Calculated properties

low-density non-crystalline InGaZnO4 (mass density 5.24 g/cm³), O atom (neighbours Ga at 1.83 Å (which has 4 O), In at 1.99 Å (4 O), Zn at 2.04 Å (4 O); 2.85 Å from the defect) at an O vacancy (charge 0; the missing O was bonded to 2 In and 1 Zn; nearest metals In at 1.8 Å, Zn at 2.1 Å, In at 2.5 Å, Ga at 3.1 Å and Ga at 3.6 Å) by r2SCAN meta-GGA (remark: such values missed their lab check; a learned potential made the glass) => ¹⁷O quadrupole coupling C_Q (eQV_zz/h) 5.15 MHz, quadrupolar asymmetry parameter ηQ 0.82